{"formula": "Al(CH₃)I₂* dissociating to Al(CH₃)I* + I* on Al/Cu-terminated η2-CuAl(001) (b < c < a)", "xc": "rev-vdW-DF2", "remark": "the saddle has no imaginary mode on a rigid slab", "Al-I distance in the transition state (breaking bond) [Å]": 4.34, "net Bader charge on the adsorbate in the transition state [e]": -0.54, "zero-point correction to the forward barrier [eV]": -0.01}